DFT results

A (110) slab of tetragonal Al3CoIrRh (space group P4mm) (t_film = 8.3 Å) was studied in HSEsol (remark: doubtful: it includes the strain energy of another functional's geometry), where its E_surf equals 2.4 J/m^2.
A (010) slab of monoclinic ClF2GeRb (space group P2_1/m) (t_film = 12.0 Å) was studied in HISS (remark: doubtful: it includes the strain energy of another functional's geometry), where its E_surf equals 0.1 J/m^2.
Within PBEsol, a (101) slab of tetragonal Al3Co2Zn (space group P4/mmm) (t_film = 8.2 Å) is found to have an E_surf of 2.1 J/m^2.
Within r2SCAN, a (100) slab of monoclinic Rh2Y2Zn (space group C2/c) (t_film = 9.5 Å) is found to have an E_surf of 1.4 J/m^2.